Computed values

[PBEsol] HfMoN2 (Imm2): electronic DOS in a window of about ±0.2 eV centered on the Fermi energy = 0.369 states/eV per atom
[SCAN] Zr2TiVSi4 (Pmmm): electronic DOS in a window of about ±0.2 eV centered on the Fermi energy = 0.472 states/eV per atom
[PW91] ordered Sn0.5Ge0.25Si0.25 (Pmm2): electronic DOS in a window of about ±0.2 eV centered on the Fermi energy = 0.065 states/eV per atom
[PBEsol] Co3Mn (Pm-3m), (001) in-plane biaxial strain of +1%, no out-of-plane cell relaxation (remark: doubtful): electronic DOS in a window of about ±0.2 eV centered on the Fermi energy = 1.979 states/eV per atom, mean Fermi speed = 2.115 10⁵ m/s, strain energy Es = 3.928 meV per atom, average of the two in-plane principal stresses (tension taken as positive) = 6.447 GPa
[rev-vdW-DF2+U] TiCr3Se6 (R3) (remark: doubtful: the average over energy may be far from the value at the Fermi level itself, and can even change the other way): electronic DOS in a window of about ±0.2 eV centered on the Fermi energy = 0.425 states/eV per atom, spin polarisation near the Fermi level = -32.47 %
[LDA] AgCu2Ni (F-43m): electronic DOS in a window of about ±0.2 eV centered on the Fermi energy = 0.425 states/eV per atom, mean Fermi speed = 6.240 10⁵ m/s
[rVV10] GeSc2Te4 (R3m): electronic DOS in a window of about ±0.2 eV centered on the Fermi energy = 0.210 states/eV per atom
[PBEsol] Zr2NbWC4 (C2/m), +2.4% uniaxial strain along [100], other dimensions held: electronic DOS in a window of about ±0.2 eV centered on the Fermi energy = 0.315 states/eV per atom, strain energy Es = 10.48 meV per atom, longitudinal stress in uniaxial tension (+) or compression (−) = 12.19 GPa
[PBEsol] HfNi2Si2 (I4/mmm): electronic DOS in a window of about ±0.2 eV centered on the Fermi energy = 0.526 states/eV per atom
[PBE+SOC] rock-salt LaAs (Fm-3m), +1.5% biaxial strain in the (001) plane (remark: doubtful): electronic DOS in a window of about ±0.2 eV centered on the Fermi energy = 0.088 states/eV per atom
[r2SCAN] WNbTe4, sheet, +2% biaxial strain in its plane: electronic DOS in a window of about ±0.2 eV centered on the Fermi energy = 0.484 states/eV per atom, average in-plane stress (tensile positive) = 1.649 N/m
[LDA] Bi2Sb2As3Br3 (Cm): electronic DOS in a window of about ±0.2 eV centered on the Fermi energy = 0.273 states/eV per atom
[PBE] ordered Zr0.5Ti0.5Si (P2_1/m), -1% (100) biaxial strain: electronic DOS in a window of about ±0.2 eV centered on the Fermi energy = 0.314 states/eV per atom, strain energy Es = 3.312 meV per atom, average of the two in-plane principal stresses (tension taken as positive) = -3.152 GPa
[PBEsol] NbO2 (I41/amd): electronic DOS in a window of about ±0.2 eV centered on the Fermi energy = 0.254 states/eV per atom, total energy with respect to the rutile-type structure = 5.29 meV per atom
[WC] WSi3C4 (P3m1): electronic DOS in a window of about ±0.2 eV centered on the Fermi energy = 0.281 states/eV per atom
[PBEsol] LaSi2 (lanthanum disilicide) (P6/mmm): electronic DOS in a window of about ±0.2 eV centered on the Fermi energy = 0.742 states/eV per atom
[PBEsol] MnTe (manganese telluride) (P6_3/mmc), (0001) in-plane biaxial strain of +3.6%, no out-of-plane cell relaxation (remark: doubtful): electronic DOS in a window of about ±0.2 eV centered on the Fermi energy = 0.091 states/eV per atom, strain energy Es = 18.40 meV per atom
[r2SCAN] MoPtS4 (P-6m2): electronic DOS in a window of about ±0.2 eV centered on the Fermi energy = 0.469 states/eV per atom
[LAK] Zr4Mo2BN (P-3m1): electronic DOS in a window of about ±0.2 eV centered on the Fermi energy = 0.828 states/eV per atom
[PBEsol] Ni3Sn4 (C2/m), +1% (001) biaxial strain: electronic DOS in a window of about ±0.2 eV centered on the Fermi energy = 0.462 states/eV per atom
[WC] orthorhombic platinum silicide (Pnma), +1% strain applied along the [010] axis: electronic DOS in a window of about ±0.2 eV centered on the Fermi energy = 0.226 states/eV per atom
[PBE] AgInSn (F-43m): electronic DOS in a window of about ±0.2 eV centered on the Fermi energy = 0.306 states/eV per atom, mean Fermi speed = 9.779 10⁵ m/s, stiffness matrix element C11 = 40.56 GPa, stiffness matrix element C12 = 41.79 GPa, stiffness matrix element C44 = -1.70 GPa
[PBE] BaFeCoAs2 (I-4m2), +1.2% biaxial strain in the (100) plane: electronic DOS in a window of about ±0.2 eV centered on the Fermi energy = 0.573 states/eV per atom, strain energy Es = 2.572 meV per atom, average of the two in-plane principal stresses (tension taken as positive) = 1.763 GPa
[MS2] PbSi3C2Ge2 (Amm2), at 10 GPa: electronic DOS in a window of about ±0.2 eV centered on the Fermi energy = 0.209 states/eV per atom